Computed values

When YPd (Pnma) is calculated with r²SCAN, the B_0 is 90 GPa.
When PrPtGa (Pnma) is calculated with r²SCAN, the B_0 is 107 GPa.
When HgBeSe2 (I-42d) is calculated with r²SCAN, the B_0 is 63 GPa.
We ran r²SCAN on Zr5IrZn4 (P4/mmm) and found that its B_0 is 127 GPa.
When SrHg (Pm-3m) is calculated with r²SCAN, the B_0 is 33 GPa.
We ran r2SCAN+rVV10 on Ga2AlAsSe3 (Cm) and found that its B_0 is 47 GPa.
When K2SiAs2 (Ibam) is calculated with r2SCAN+rVV10, the B_0 is 26 GPa.
We ran r²SCAN on La2Ir3Ge (R-3m) and found that its B_0 is 157 GPa.
When LaAu (Cmcm) is calculated with r²SCAN, the B_0 is 70 GPa.
We ran r²SCAN on Ca2TaIr4Ge3 (P-4m2) and found that its B_0 is 147 GPa.
We ran r²SCAN on Ba4GaSn (P-1) and found that its B_0 is 17 GPa.
When SrAgAu2Al2 (P-3m1) is calculated with r²SCAN, the B_0 is 75 GPa.